Computed values

Formula	Space group	System	Method	Remark	Result
Mg5Zn2Se7	#71	-	PBEsol	-	calculated band gap E_g 0.18 eV
GaY2N3	#156	-	PBEsol	-	ΔH_f -1.12 eV atom⁻¹
Ta3BC2	#139	at 16 GPa	TPSS	-	density of states within about 0.2 eV of the Fermi energy 0.308 states/eV per atom
ordered ZnZr0.5Ti0.5O3	#146	-	SevenNet-0 (machine-learned potential)	-	atomic volume 11.8 Å3/atom
fluorite-type CoSi2	Fm-3m	-2.25% biaxial strain in the (110) plane	PET-MAD-S 1.6 (machine-learned potential)	-	strain energy per atom 12.89 meV/atom; average in-plane stress (σ_xx + σ_yy)/2 (tensile > 0) -7.881 GPa
SrCaTiMnO6	#47	-	PBEsol	doubtful: the gap is so narrow that the bands may be crossed or inverted	calculated band gap E_g 0.08 eV
MgAl2SiO6	#164	+3% biaxial strain in the (0001) plane	PBEsol+D3(BJ)	-	atomic volume 10.0 Å3/atom
quartz-type gallium(III) arsenate	-	-1.5% biaxial strain in the (11-20) plane	PBE	-	strain energy per atom 1.732 meV/atom; average in-plane stress (σ_xx + σ_yy)/2 (tensile > 0) -1.124 GPa
carbon dioxide	#227	-	HSEsol	-	calculated band gap E_g 5.77 eV
Cu2GaAlO4	P-3m1	-	PBEsol	-	G_VRH 70.62 GPa; Hill-averaged Young's modulus 186.6 GPa; elastic stiffness c11 267.8 GPa; elastic stiffness c12 82.43 GPa; elastic stiffness c13 102.4 GPa
SnSiGeO6	P1	-3% biaxial strain in the (001) plane	PET-OMat-S (machine-learned potential)	-	strain energy per atom 4.904 meV/atom; average in-plane stress (σ_xx + σ_yy)/2 (tensile > 0) -1.815 GPa
hcp metallic silver	-	-	SCAN	without LO-TO splitting	highest optical phonon frequency at Γ 187 1/cm